Computed values

1. EtSH adsorbed on α-cristobalite SiO2(101) with 4.9 Cl per nm², coverage 0.61 per nm², intact: HSE06-D3//r²SCAN+rVV10 (remark: not checked against measurements) E$_{ads}$ (negative for stable adsorption) -0.34 eV
2. CH3OH adsorbed on Ru(0001) precovered with 1.3 dmbd per nm², 1.59 nm² cell, dmbd: 2,3-dimethylbutadiene: optB88-vdW//rev-vdW-DF2 (remark: the same calculation in rev-vdW-DF2 missed its lab check on clean surfaces) adsorption energy (negative values indicate binding) -0.68 eV
3. O3 adsorbed on Rh(211) precovered with 1.7 (Cp) per nm², 1.78 nm² cell: r²SCAN+rVV10//rev-vdW-DF2 (remark: the same calculation in rev-vdW-DF2 missed its lab check on clean surfaces; an adsorbed state may be short-lived; it may split as it lands; the search may have missed a lower arrangement of the layer; the slab's lower magnetic state isn't used) adsorption energy (negative values indicate binding) -3.56 eV
4. SiH$_{4}$ adsorbed on Br-precovered Mo(321) with 6.3 Br atoms per nm², 1.11 nm² cell: r²SCAN+rVV10//rev-vdW-DF2 (remark: the same calculation in rev-vdW-DF2 missed its lab check on clean surfaces; the layer rearranges into a higher form than its reference, and a lower one may exist; an adsorbed state may be short-lived; it may split as it lands) adsorption energy (negative values indicate binding) -1.03 eV
5. RuCp2 adsorbed on bare Ge(111), with adatoms and rest atoms (2×2), coverage 0.60 per nm², intact: ωB97M-V//r²SCAN+rVV10 (remark: the same calculation in r2SCAN+rVV10 missed its lab check) E$_{ads}$ (negative for stable adsorption) -0.69 eV
6. hexafluorobutadiene adsorbed on bare monoclinic HfO2(001), coverage 0.95 per nm², intact: ωB97M-V//r²SCAN+rVV10 (remark: not checked against measurements; the surface is metastable, as it has a lower form; at best metastable, as a reacted form is lower in r2SCAN+rVV10; a bond of the surface opens) E$_{ads}$ (negative for stable adsorption) -2.50 eV
7. CO on CO-precovered Ir(111) (precoverage 7.8 nm⁻²), 1.03 nm² cell: r²SCAN+rVV10//rev-vdW-DF2 (remark: the same calculation in rev-vdW-DF2 missed its lab check on clean surfaces; the layer rearranges into a higher form than its reference, and a lower one may exist) adsorption energy (negative values indicate binding) -1.89 eV, adsorption energy relative to that on the clean surface (positive = destabilized) 0.53 eV
8. Co(acac)2 adsorbed on Co/Si-terminated CoSi(100) precovered with 10.2 H per nm², 1.56 nm² cell, acac: acetylacetonate: r²SCAN+rVV10//rev-vdW-DF2 (remark: the same calculation in rev-vdW-DF2 missed its lab check on clean surfaces; the slab's lower magnetic state isn't used; may be bound too weakly, as this method favours another spin) adsorption energy (negative values indicate binding) -1.48 eV, adsorption energy relative to that on the clean surface (positive = destabilized) 1.33 eV
9. ZnEt2 adsorbed on bare monoclinic ZrO2(001), coverage 0.93 per nm², intact: RPBE-D3//r²SCAN+rVV10 (remark: not checked against measurements; the surface is metastable, as it has a lower form) E$_{ads}$ (negative for stable adsorption) -0.91 eV
10. iPrOH adsorbed on fluorinated bixbyite In2O3(111), with 3.4 bridging F per nm², coverage 0.56 per nm², intact: RPBE-D3//r²SCAN+rVV10 (remark: not checked against measurements) E$_{ads}$ (negative for stable adsorption) -1.13 eV
11. I adatom on N(CH$_{3}$)$_{2}$-precovered (4.0 per nm²), Si-terminated tetragonal MoSi$_{2}$(112), 1.24 nm² cell: rev-vdW-DF2 (remark: this method missed its lab check on clean surfaces) adsorption energy (negative values indicate binding) -2.44 eV, adsorption energy relative to that on the clean surface (positive = destabilized) 0.28 eV
12. NbBr$_{5}$/Si-terminated NbSi$_{2}$(10$\bar{1}$2) with an Br precoverage of 6.5 nm⁻², 1.53 nm² cell: rev-vdW-DF2 (remark: this method missed its lab check on clean surfaces; the surface itself rearranges) adsorption energy (negative values indicate binding) -0.55 eV
13. CO adsorbed on the Al/Ni-terminated (110) surface of NiAl precovered with Al at 12.8 nm⁻², 0.94 nm² cell: RPBE//rev-vdW-DF2 (remark: the same calculation in rev-vdW-DF2 missed its lab check on clean surfaces; the surface itself rearranges) adsorption energy (negative values indicate binding) -0.25 eV, adsorption energy relative to that on the clean surface (positive = destabilized) 0.67 eV
14. Co(acac)2 adsorbed on Si-terminated CoSi2(111) precovered with 2.7 acac per nm², 1.49 nm² cell, acac: acetylacetonate: RPBE//rev-vdW-DF2 (remark: the same calculation in rev-vdW-DF2 missed its lab check on clean surfaces; an adsorbed state may be short-lived; the search may have missed a lower arrangement of the layer) adsorption energy (negative values indicate binding) 0.24 eV